{"formula": "PdNb₂S₆", "sg": "#12", "case": "+2% uniaxial strain along [010], other dimensions held", "xc": "r2SCAN+D3(BJ)", "electronic density of states near the Fermi level (within about 0.2 eV) [states/eV per atom]": 0.103, "E(ε) − E(0) [meV per atom]": 4.199, "uniaxial normal stress (compression negative) [GPa]": 3.609}
{"formula": "Nb₂WMo₄", "sg": "#42", "xc": "MS-PBEl", "electronic density of states near the Fermi level (within about 0.2 eV) [states/eV per atom]": 0.538}
{"formula": "Au2CuGa", "sg": "Fm-3m", "case": "on the lattice of Au2CuSn", "xc": "r2SCAN+rVV10", "electronic density of states near the Fermi level (within about 0.2 eV) [states/eV per atom]": 0.326, "avg. Fermi velocity vF [10⁵ m/s]": 10.80}
{"formula": "AgCuCd₄", "sg": "#12", "case": "on the lattice of AgCuZn4", "xc": "DFT-PBEsol", "electronic density of states near the Fermi level (within about 0.2 eV) [states/eV per atom]": 0.188}
{"formula": "PtRhNiAl3", "sg": "P4mm", "case": "-1.2% uniaxial strain along [110]", "xc": "r2SCAN+rVV10", "electronic density of states near the Fermi level (within about 0.2 eV) [states/eV per atom]": 0.314, "E(ε) − E(0) [meV per atom]": 0.927, "uniaxial normal stress (compression negative) [GPa]": -1.951}
{"formula": "V₃Pd₂Pt", "sg": "#123", "xc": "MS-PBEl", "electronic density of states near the Fermi level (within about 0.2 eV) [states/eV per atom]": 0.749}
{"formula": "A15 trivanadium silicide", "sg": "#223", "xc": "WC", "electronic density of states near the Fermi level (within about 0.2 eV) [states/eV per atom]": 1.548}
{"formula": "FeHf2Ga2", "sg": "P4/mbm", "xc": "optB88-vdW", "electronic density of states near the Fermi level (within about 0.2 eV) [states/eV per atom]": 0.603, "spin polarisation in the vicinity of the Fermi level [%]": -12.32, "largest local spin magnetic moment μ_spin [μ_B]": 1.571}
{"formula": "Mg4In4Sn", "sg": "Cm", "xc": "DFT-r2SCAN", "electronic density of states near the Fermi level (within about 0.2 eV) [states/eV per atom]": 0.389}
{"formula": "CaScAl₆", "sg": "#123", "case": "+1.5% biaxial strain in the (001) plane", "xc": "DFT-r2SCAN", "electronic density of states near the Fermi level (within about 0.2 eV) [states/eV per atom]": 0.329, "E(ε) − E(0) [meV per atom]": 4.509, "average in-plane normal stress (+ tensile, − compressive) [GPa]": 2.606}
{"formula": "Ru₃NiAl₆", "sg": "#38", "xc": "DFT-HSE06", "electronic density of states near the Fermi level (within about 0.2 eV) [states/eV per atom]": 0.247}
{"formula": "CrFe₂Ni₅", "sg": "#139", "case": "-3% biaxial strain in the (001) plane", "xc": "LDA (VWN)", "remark": "doubtful", "electronic density of states near the Fermi level (within about 0.2 eV) [states/eV per atom]": 1.024, "spin polarisation in the vicinity of the Fermi level [%]": -62.53, "largest local spin magnetic moment μ_spin [μ_B]": 2.233}
{"formula": "Ti3VC2N2", "sg": "R-3m", "case": "on the lattice of Ti3TaC2N2", "xc": "DFT-PBEsol", "electronic density of states near the Fermi level (within about 0.2 eV) [states/eV per atom]": 0.436}
{"formula": "W₂Ru₃Ni", "sg": "#8", "case": "+1.2% biaxial strain in the (100) plane", "xc": "DFT-r2SCAN", "electronic density of states near the Fermi level (within about 0.2 eV) [states/eV per atom]": 1.030, "E(ε) − E(0) [meV per atom]": 5.284, "average in-plane normal stress (+ tensile, − compressive) [GPa]": 4.983}
{"formula": "Ag₇Ni₃", "sg": "#12", "xc": "DFT-r2SCAN", "electronic density of states near the Fermi level (within about 0.2 eV) [states/eV per atom]": 0.509, "spin polarisation in the vicinity of the Fermi level [%]": -41.95, "largest local spin magnetic moment μ_spin [μ_B]": 0.672}
{"formula": "Ta₂AlC MAX phase", "sg": "#194", "xc": "optB88-vdW", "electronic density of states near the Fermi level (within about 0.2 eV) [states/eV per atom]": 0.343}
{"formula": "ZrCuGe", "sg": "#129", "xc": "DFT (LDA)", "electronic density of states near the Fermi level (within about 0.2 eV) [states/eV per atom]": 0.405}
{"formula": "Hf2W7", "sg": "P-3m1", "xc": "BLYP", "electronic density of states near the Fermi level (within about 0.2 eV) [states/eV per atom]": 0.639}
{"formula": "La₂PtSb₂", "sg": "#194", "xc": "DFT-PBEsol", "remark": "doubtful: the average over energy may be far from the value at the Fermi level itself, and can even change the other way", "electronic density of states near the Fermi level (within about 0.2 eV) [states/eV per atom]": 0.182}
{"formula": "TaCo₂", "sg": "#227", "case": "-4.5% uniaxial strain along [111], other dimensions held", "xc": "DFT-PBEsol", "electronic density of states near the Fermi level (within about 0.2 eV) [states/eV per atom]": 1.396, "spin polarisation in the vicinity of the Fermi level [%]": -12.58, "largest local spin magnetic moment μ_spin [μ_B]": 0.341, "E(ε) − E(0) [meV per atom]": 42.26, "uniaxial normal stress (compression negative) [GPa]": -25.93}
{"formula": "gamma-Cu₃Sn", "case": "at 16 GPa", "xc": "PBEsol+D3(BJ)", "electronic density of states near the Fermi level (within about 0.2 eV) [states/eV per atom]": 0.188, "avg. Fermi velocity vF [10⁵ m/s]": 13.46}
{"formula": "Ir₇In", "sg": "#225", "case": "on the lattice of Pt7In", "xc": "TASK", "remark": "doubtful", "electronic density of states near the Fermi level (within about 0.2 eV) [states/eV per atom]": 0.729}
{"formula": "Sc₅RhPd₄", "sg": "#123", "case": "-1% biaxial strain in the (100) plane", "xc": "DFT-r2SCAN", "electronic density of states near the Fermi level (within about 0.2 eV) [states/eV per atom]": 0.559, "average in-plane normal stress (+ tensile, − compressive) [GPa]": -1.952}
{"formula": "W₃Ni", "sg": "#223", "xc": "TM", "electronic density of states near the Fermi level (within about 0.2 eV) [states/eV per atom]": 1.020}